Relaxed structures from a DFT study of Mg on C's site next to Sn on C's site in C (Fd-3m)

They can include metastable forms, forms that only their symmetry keeps from distorting, and reference structures, such as a clean host or a free molecule. Many lattices were held, and may come from another functional. Learned potentials proposed many of the starting structures, and made any amorphous part.

A supercell with the defect (214 C, 1 Mg and 1 Sn atoms, charge +1, net moment 1 μB), relaxed in HSE06:
216
Lattice="0 0 10.6793 0 -10.6793 0 10.6793 0 0" pbc="T T T"
C 4.091 -6.762 0.209
C 0.438 -10.243 0.443
C 4.007 -10.243 0.431
C 7.574 -10.244 0.439
C 2.218 -8.466 0.433
C 5.83 -8.5 0.402
C 9.323 -8.477 0.439
C 0.383 -6.731 0.426
C 7.573 -6.676 0.431
C 5.796 -4.888 0.433
C 9.341 -4.895 0.446
C 4.06 -3.053 0.426
C 7.573 -3.107 0.443
C 2.225 -1.331 0.446
C 5.807 -1.314 0.439
C 9.34 -1.33 0.449
C 0.433 -3.103 0.476
Sn 2.496 -5.167 0.726
C 4.973 -7.643 1.232
C 3.102 -9.365 1.32
C 6.692 -9.362 1.323
C 10.208 -9.368 1.333
C 1.257 -7.615 1.335
C 8.449 -7.569 1.33
C 6.695 -5.771 1.32
C 10.213 -5.782 1.339
C 8.456 -3.996 1.336
C 4.945 -3.926 1.335
C 3.112 -2.204 1.339
C 6.698 -2.198 1.333
C 10.217 -2.207 1.341
C 1.326 -0.446 1.337
C 4.899 -0.44 1.33
C 8.454 -0.445 1.334
C 1.215 -3.884 1.509
Mg 3.807 -6.476 2.015
C 2.213 -10.241 2.226
C 5.789 -10.235 2.219
C 9.33 -10.242 2.227
C 0.397 -8.494 2.227
C 3.995 -8.515 2.211
C 7.565 -8.459 2.219
C 5.845 -6.664 2.211
C 9.331 -6.676 2.228
C 7.572 -4.882 2.226
C 5.824 -3.067 2.227
C 9.331 -3.103 2.236
C 0.433 -1.321 2.237
C 4.006 -1.322 2.228
C 7.572 -1.321 2.227
C 1.983 -6.758 2.32
C 0.371 -4.864 2.294
C 4.087 -4.654 2.32
C 2.193 -3.041 2.294
C 1.308 -9.365 3.12
C 4.895 -9.352 3.114
C 8.447 -9.346 3.114
C 6.682 -7.564 3.114
C 10.21 -7.571 3.123
C 8.448 -5.779 3.12
C 6.695 -3.978 3.12
C 4.901 -2.2 3.123
C 8.452 -2.212 3.121
C 3.109 -0.438 3.12
C 6.676 -0.438 3.114
C 10.221 -0.442 3.121
C 3.018 -7.636 3.19
C 1.25 -5.783 3.172
C 4.967 -5.687 3.19
C 10.186 -3.994 3.159
C 3.114 -3.92 3.172
C 1.324 -2.176 3.159
C 0.429 -10.241 4.013
C 4 -10.234 4.008
C 7.56 -10.23 4.004
C 2.182 -8.497 4.048
C 9.329 -8.458 4.008
C 5.778 -8.448 3.997
C 0.393 -6.676 4.048
C 7.564 -6.67 4.008
C 2.214 -4.883 4.021
C 5.827 -4.852 4.048
C 9.318 -4.887 4.032
C 0.431 -3.101 4.027
C 4.006 -3.063 4.048
C 7.571 -3.099 4.013
C 2.217 -1.308 4.032
C 5.788 -1.32 4.008
C 9.34 -1.33 4.011
C 3.992 -6.662 4.064
C 3.105 -9.36 4.91
C 6.671 -9.341 4.89
C 10.223 -9.347 4.897
C 1.307 -7.57 4.916
C 4.895 -7.565 4.901
C 8.447 -7.564 4.896
C 3.1 -5.77 4.915
C 6.69 -5.775 4.91
C 10.205 -5.783 4.92
C 1.325 -3.995 4.908
C 4.9 -3.976 4.916
C 8.447 -3.997 4.91
C 3.114 -2.196 4.92
C 6.677 -2.213 4.897
C 10.227 -2.218 4.909
C 1.327 -0.438 4.91
C 4.895 -0.437 4.896
C 8.451 -0.441 4.896
C 2.218 -10.242 5.793
C 5.784 -10.23 5.78
C 9.339 -10.236 5.787
C 0.429 -8.463 5.793
C 4 -8.459 5.784
C 7.561 -8.454 5.78
C 2.212 -6.676 5.792
C 5.789 -6.67 5.784
C 9.33 -6.676 5.793
C 0.436 -4.893 5.794
C 4.007 -4.882 5.792
C 7.572 -4.888 5.793
C 2.223 -3.106 5.794
C 5.794 -3.099 5.793
C 9.344 -3.11 5.795
C 0.44 -1.334 5.795
C 4.006 -1.32 5.793
C 7.566 -1.33 5.787
C 1.327 -9.359 6.669
C 4.896 -9.347 6.666
C 8.451 -9.347 6.67
C 3.111 -7.571 6.666
C 6.677 -7.565 6.666
C 10.221 -7.571 6.672
C 1.327 -5.786 6.674
C 4.901 -5.781 6.666
C 8.454 -5.785 6.673
C 3.116 -3.996 6.674
C 6.689 -3.997 6.669
C 10.234 -4.004 6.682
C 1.334 -2.224 6.682
C 4.902 -2.212 6.672
C 8.458 -2.222 6.678
C 3.115 -0.445 6.673
C 6.677 -0.442 6.67
C 10.231 -0.448 6.678
C 4.007 -10.244 7.549
C 2.22 -8.48 7.539
C 5.789 -8.459 7.548
C 4.009 -6.679 7.548
C 7.574 -6.676 7.549
C 5.81 -4.89 7.539
C 0.442 -10.244 7.565
C 7.567 -10.237 7.56
C 9.341 -8.461 7.561
C 0.435 -6.686 7.551
C 2.226 -4.896 7.558
C 9.341 -4.897 7.56
C 0.45 -3.119 7.574
C 4.016 -3.105 7.551
C 7.574 -3.112 7.565
C 2.227 -1.331 7.56
C 5.791 -1.332 7.561
C 9.348 -1.339 7.568
C 3.116 -9.371 8.425
C 10.229 -9.358 8.448
C 6.678 -9.348 8.442
C 1.325 -7.607 8.406
C 4.904 -7.574 8.427
C 8.454 -7.571 8.441
C 3.118 -5.788 8.426
C 6.701 -5.786 8.425
C 10.218 -5.793 8.435
C 4.937 -3.995 8.406
C 3.123 -2.208 8.435
C 6.688 -2.22 8.448
C 4.902 -0.444 8.441
C 1.346 -4.016 8.458
C 8.463 -4.004 8.455
C 10.241 -2.231 8.461
C 1.334 -0.453 8.455
C 8.458 -0.449 8.452
C 2.224 -10.244 9.336
C 5.794 -10.244 9.328
C 9.346 -10.244 9.341
C 0.435 -8.474 9.332
C 4.006 -8.498 9.292
C 7.574 -8.463 9.328
C 2.205 -6.738 9.272
C 5.828 -6.676 9.292
C 9.333 -6.684 9.333
C 0.437 -4.919 9.333
C 4.067 -4.875 9.273
C 7.574 -4.894 9.336
C 2.249 -3.107 9.333
C 5.804 -3.105 9.332
C 9.356 -3.121 9.35
C 0.451 -1.346 9.35
C 4.014 -1.324 9.333
C 7.574 -1.336 9.341
C 3.123 -7.623 10.148
C 1.217 -5.958 10.095
C 4.953 -5.793 10.149
C 3.288 -3.885 10.095
C 1.328 -9.356 10.226
C 4.901 -9.367 10.205
C 8.451 -9.358 10.226
C 6.698 -7.571 10.205
C 10.193 -7.602 10.221
C 8.457 -5.786 10.226
C 6.686 -3.998 10.226
C 10.244 -4.016 10.248
C 1.346 -2.235 10.248
C 4.932 -2.183 10.221
C 8.463 -2.226 10.234
C 10.235 -0.453 10.234
C 3.116 -0.447 10.226
C 6.688 -0.442 10.226
